First-principles data

trigonal NbMoRu2Co2 intermetallic in P-3m1, trigonal, 2 + 2 superlattice; PBEsol; optical reflectance for 589 nm light 66.97 %; index of refraction at 589 nm 5.005; imaginary part of the refractive index at 589 nm 4.955; index of refraction at 193 nm 0.965; imaginary part of the refractive index at 193 nm 2.851